Crystal & Space group & System & Method & Result \\
\hline
SiC & No. 186 & N on Si's site at the Si core of the basal 90° Shockley partial, 4H polytype, Burgers vector 1/3⟨1-100⟩, line along ⟨11-20⟩, glide plane (0001), core structure: glide set, with the double-period reconstruction, one defect per 12.3 Å of line & r2SCAN & d$_{NN}$(N) at the dislocation core, q = 0 1.51 Å; Loewdin partial charge of the nitrogen atom at the dislocation core, for overall defect charge 0 -0.42 e; m$_{Hirshfeld}$(N) at the dislocation core, q = 0 0.06 Bohr magnetons; lowest-energy site to core center distance (q = 0) 1.0 Å; excess Voronoi volume of its most stable site in the clean dislocation core, for charge state 0 11.1 % \\
GaAs & No. 216 & N on As's site at the As core of the perfect 60° dislocation, Burgers vector 1/2⟨110⟩, line along ⟨110⟩, glide plane (111), core structure: glide set, with a 5/7 ring and a single period, one defect per 16.0 Å of line & r2SCAN & d$_{NN}$(N) at the dislocation core, q = 0 1.99 Å; Loewdin partial charge of the nitrogen atom at the dislocation core, for overall defect charge 0 -0.74 e; lowest-energy site to core center distance (q = 0) 3.8 Å; excess Voronoi volume of its most stable site in the clean dislocation core, for charge state 0 -7.4 % \\